DFT results

We ran PBEsol on HSE06 geometries on an O vacancy with added H (charge -1; 1.6 Å into the amorphous HfO2 from the interface; nearest its centre are H at 0.0 Å, Hf at 2.0 Å and Hf at 2.0 Å) in a stack of amorphous SiO2 with an amorphous HfO2 overlayer (remark: atoms' shifts narrowly missed their lab check; one small model of the interface; includes a wider rearrangement of the stack; atoms move off their sites) and found that its change in initial-state O 1s binding energy caused by the defect at one atom 2.8 Å from its centre is -0.31 eV, its change in initial-state Si 2p binding energy caused by the defect at one atom 2.8 Å from its centre is -1.07 eV, its change in initial-state Hf 4f binding energy caused by the defect at one atom 3.3 Å from its centre is -0.45 eV, its change in initial-state O 1s binding energy caused by the defect at one atom 3.3 Å from its centre is -0.29 eV, its change in initial-state O 1s binding energy caused by the defect at one atom 3.5 Å from its centre is -0.31 eV and its change in initial-state O 1s binding energy caused by the defect at one atom 3.6 Å from its centre is -0.61 eV.